TlVO₂(SeO₃) [Pna2₁], wavelength: 1064 / at 1064 nm, r2SCAN carried to HSE06's gap by Miller's rule / largest phase-matchable effective SHG coefficient at 1064 nm 0.00 pm/V / phase-matched figure of merit d_eff²/n³ at 1064 nm 0.00 pm²/V² / powder d_eff (λ = 1064 nm) 2.50 pm/V / maximum SHG coefficient d for parallel pump and harmonic polarizations at 1064 nm 5.97 pm/V
trigonal LN, wavelength: 1064 / at 1064 nm, r2SCAN carried to HSE06's gap by Miller's rule / largest phase-matchable effective SHG coefficient at 1064 nm 0.00 pm/V / phase-matched figure of merit d_eff²/n³ at 1064 nm 0.00 pm²/V² / powder d_eff (λ = 1064 nm) 10.50 pm/V / maximum SHG coefficient d for parallel pump and harmonic polarizations at 1064 nm 18.26 pm/V
CaPbTi2O6 [Amm2], wavelength: 1064 / at 1064 nm, r2SCAN carried to HSE06's gap by Miller's rule / largest phase-matchable effective SHG coefficient at 1064 nm 11.47 pm/V / phase-matched figure of merit d_eff²/n³ at 1064 nm 12.36 pm²/V² / powder d_eff (λ = 1064 nm) 12.02 pm/V / maximum SHG coefficient d for parallel pump and harmonic polarizations at 1064 nm 15.20 pm/V
potassium tellurite [P6₃], wavelength: 1064 / at 1064 nm, r2SCAN carried to HSE06's gap by Miller's rule / largest phase-matchable effective SHG coefficient at 1064 nm 1.16 pm/V / phase-matched figure of merit d_eff²/n³ at 1064 nm 0.304 pm²/V² / powder d_eff (λ = 1064 nm) 2.06 pm/V / maximum SHG coefficient d for parallel pump and harmonic polarizations at 1064 nm 2.94 pm/V